Calculated properties

compound  symmetry  system  method  remark  result
molybdenum silicide MoSi2  I4/mmm, tetragonal  Mn-for-Si substitution  optB86b-vdW on r2SCAN geometries  not checked against measurements; may not be converged with the cell's size  solution energy of Mn relative to bulk Mn and bulk Si 1.72 eV
ZrB2  P6/mmm  Cr on Zr's site  r²SCAN  not checked against measurements; may not be converged with the cell's size  solution energy of Cr relative to bulk Cr and bulk Zr 3.39 eV
nickel silicide Ni2Si  Pnma, orthorhombic  Ru-for-Ni substitution, lowest-energy inequivalent site, rich limits bounded by the elemental phases or spontaneous vacancy formation, competing compounds not considered  RPBE on r2SCAN geometries  not checked against measurements  Ru impurity formation energy in the Ni-rich limit, referenced to bulk Ru 0.05 eV; Ru impurity formation energy in the Si-rich limit, referenced to bulk Ru -0.72 eV
PtAl2 intermetallic  Fm-3m, cubic  Sb-for-Pt substitution, chemical-potential range limited by precipitation of the pure elements or by vacancies forming spontaneously, without other compounds as competing phases  r²SCAN  not checked against measurements  Sb impurity formation energy in the Pt-rich limit, referenced to bulk Sb 2.51 eV; Sb impurity formation energy in the Al-rich limit, referenced to bulk Sb -0.39 eV
an extra Re atom in amorphous Ti35Al15N50  -  relaxed from the largest voids, mean over sites  r²SCAN  not checked against measurements; a learned potential made the glass  solution energy relative to bulk Re 2.22 eV
RuAl intermetallic  Pm-3m, cubic  I bound to the Al vacancy, I with 8 Ru and 6 Al neighbors, including Al vacancy formation, chemical potentials from gaseous I2 for I and the pure element for Al  PBEsol on rescaled r2SCAN geometries  not checked against measurements  E_sol (no ZPE) 2.75 eV; energy of dissolution (r2SCAN ZPVE included) 2.78 eV
nickel silicide NiSi  Pnma, orthorhombic  C bound to the Ni vacancy, C adjacent to 4 Si and 1 Ni, including the cost of creating the vacancy, CH4 as C source with H2 as by-product, elemental reservoir for the removed Ni  r²SCAN  not checked against measurements  E_sol (no ZPE) 4.69 eV; solution energy E_sol including zero-point energy 4.14 eV
nickel silicide Ni3Si  Pm-3m, cubic  Na-for-Ni substitution  optB86b-vdW on r2SCAN geometries  not checked against measurements  solution energy of Na relative to bulk Na and bulk Ni 2.88 eV
tungsten silicide WSi2  I4/mmm, tetragonal  Cl interstitial defect, energetically preferred site, Cl with 2 W and 6 Si neighbors, referenced to Cl2 gas  r²SCAN  not checked against measurements  E_sol (no ZPE) 8.88 eV; solution energy E_sol including zero-point energy 8.94 eV
cobalt silicide CoSi2  Fm-3m, cubic  P bound to the Si vacancy, P with 4 Co and 6 Si neighbors, including Si vacancy formation, chemical potentials from gaseous P2 for P and the pure element for Si  r²SCAN  not checked against measurements  E_sol (no ZPE) -0.95 eV; solution energy E_sol including zero-point energy -0.92 eV
amorphous SiOCN with 11% H and one added Ni atom  -  net charge -1, Fermi energy at midgap, cell average over ground-state sites  HSE06 on r2SCAN geometries  not checked against measurements; the glass is a bond-switching model; this method may prefer other sites  solution energy referenced to the isolated Ni atom -0.98 eV
added Pd atom in a-Ta75Si25  -  relaxed from the largest voids, site-averaged  RPBE on r2SCAN geometries  not checked against measurements; a learned potential made the glass  solution energy relative to bulk Pd 0.57 eV
titanium carbide TiC  Fm-3m, cubic  F bound to the Ti vacancy, F in V_Ti (5 Ti, 2 C nearby), displaced host C, solution energy with vacancy formation, μ_F from F2(g), μ_Ti = elemental Ti  r2SCAN+rVV10 on rescaled r2SCAN geometries  not checked against measurements  E_sol (no ZPE) 1.76 eV; energy of dissolution (r2SCAN ZPVE included) 1.79 eV
ruthenium silicide RuSi  Pm-3m, cubic  Os-for-Ru substitution, chemical-potential range limited by precipitation of the pure elements or by vacancies forming spontaneously, without other compounds as competing phases  RPBE on r2SCAN geometries  not checked against measurements  Os impurity formation energy in the Ru-rich limit, referenced to bulk Os -0.13 eV; Os impurity formation energy in the Si-rich limit, referenced to bulk Os -0.60 eV
NbB2  P6/mmm  Rh on B's site  r²SCAN  not checked against measurements; the ideal crystal is unstable in this method  solution energy of Rh relative to bulk Rh and bulk B 1.58 eV
extra Sn atom in porous organosilicate glass (SiCOH) with two methyl groups to three Si  -  charge state 0, averaged over the lowest-energy site in each cell  DD-PBE0 on r2SCAN geometries  not checked against measurements; the glass is a bond-switching model  solution energy referenced to the isolated Sn atom -0.65 eV
amorphous Y2Si2O7 network  -  one Kr atom, most favorable site in one cell, center to nearest glass atom 2.43 Å before insertion, shortest contact after insertion 2.86 Å for Kr–O  r2SCAN+rVV10  not checked against measurements; a learned potential made the glass; bonds of the glass change  insertion energy (from the gas phase, negative when bound) 0.83 eV; E_sol(with ZPE) − E_sol(without ZPE) 0.02 eV
RhAl intermetallic  Pm-3m, cubic  Ni-for-Rh substitution  optB86b-vdW on r2SCAN geometries  not checked against measurements  solution energy of Ni relative to bulk Ni and bulk Rh 1.15 eV
amorphous Y2O3 network  -  one He atom, most favorable site in one cell, center to nearest glass atom 2.46 Å before insertion, shortest contact after insertion 2.59 Å for He–O  r2SCAN on r2SCAN+rVV10 geometries  not checked against measurements; a learned potential made the glass  insertion energy (from the gas phase, negative when bound) 0.20 eV
Ru2Al3 intermetallic  I4/mmm, tetragonal  Fe-for-Ru substitution, chemical-potential range limited by precipitation of the pure elements or by vacancies forming spontaneously, without other compounds as competing phases  RPBE on r2SCAN geometries  not checked against measurements  Fe impurity formation energy in the Ru-rich limit, referenced to bulk Fe 1.22 eV; Fe impurity formation energy in the Al-rich limit, referenced to bulk Fe -0.47 eV
niobium silicide NbSi2  P6222, hexagonal  In-for-Nb substitution, chemical-potential range limited by precipitation of the pure elements or by vacancies forming spontaneously, without other compounds as competing phases  RPBE on r2SCAN geometries  not checked against measurements  In impurity formation energy in the Nb-rich limit, referenced to bulk In 4.66 eV; In impurity formation energy in the Si-rich limit, referenced to bulk In 3.09 eV
interstitial Sn in a-SiCN:H with 21 at.% H  -  net charge +1, Fermi energy at midgap, cell average over ground-state sites  r2SCAN+rVV10 on r2SCAN geometries  not checked against measurements; the glass is a bond-switching model; the guest binds to a flaw of the glass in some cells; the glass settled further in some cells; charge or spin leaves the guest in some cells  solution energy relative to bulk Sn 2.21 eV; solution energy referenced to the isolated Sn atom -1.18 eV
vanadium aluminum carbide V2AlC  P63/mmc, hexagonal  Re-for-vanadium substitution  PBEsol on r2SCAN geometries  not checked against measurements  solution energy of Re relative to bulk Re and bulk V 0.93 eV
an extra Sc atom in organosilicate glass (SiCOH) with two methyl groups to three Si  -  charge +2, Fermi level at mid-gap, mean over cells' lowest sites  DD-PBE0 on r2SCAN geometries  not checked against measurements; the glass is a bond-switching model  solution energy referenced to the isolated Sc atom -4.01 eV
OsAl intermetallic  Pm-3m, cubic  Ru-for-Al substitution  RPBE on r2SCAN geometries  not checked against measurements  solution energy of Ru relative to bulk Ru and bulk Al 1.85 eV
an extra Rh atom in amorphous Na2Si2O5  -  charge +1, Fermi level at mid-gap, mean over cells' lowest sites  DD-PBE0 on r2SCAN geometries  not checked against measurements; a learned potential made the glass  solution energy referenced to the isolated Rh atom -2.93 eV
hafnium nitride HfN  Fm-3m, cubic  Rh-for-Hf substitution, chemical-potential range limited by precipitation of the pure elements or by vacancies forming spontaneously, without other compounds as competing phases  PBEsol on r2SCAN geometries  not checked against measurements  Rh impurity formation energy in the Hf-rich limit, referenced to bulk Rh 3.83 eV; Rh impurity formation energy in the N-rich limit, referenced to bulk Rh 1.94 eV
Ta2AlC  P63/mmc  Sb on C's site  RPBE on r2SCAN geometries  not checked against measurements  Sb impurity formation energy, referenced to bulk Sb and diamond 8.78 eV
rhodium silicide RhSi  Pnma, orthorhombic  Ru interstitial defect  optB86b-vdW on r2SCAN geometries  not checked against measurements; it pushes an atom of Rh off its site  solution energy of Ru relative to bulk Ru 2.95 eV
added W atom in a-HfAl2O5  -  net charge +1, Fermi energy at midgap, cell average over ground-state sites  r²SCAN  not checked against measurements; a learned potential made the glass; the glass settled further in some cells  solution energy relative to bulk W 4.25 eV; solution energy referenced to the isolated W atom -3.68 eV
amorphous TiSi2O6 network  -  one N2 molecule, most favorable site in one cell, center to nearest glass atom 3.12 Å before insertion, shortest contact after insertion 2.60 Å for N–Ti  r2SCAN+rVV10  not checked against measurements; a learned potential made the glass; bonds of the glass change  insertion energy (from the gas phase, negative when bound) -0.38 eV; E_sol(with ZPE) − E_sol(without ZPE) 0.04 eV
Mo3Al  Pm-3n  Cd on Al's site, rich limits set by the pure elements or spontaneous vacancies, ignoring other compounds  PBEsol on r2SCAN geometries  not checked against measurements  Cd impurity formation energy in the Mo-rich limit, referenced to bulk Cd 1.24 eV; Cd impurity formation energy in the Al-rich limit, referenced to bulk Cd 2.19 eV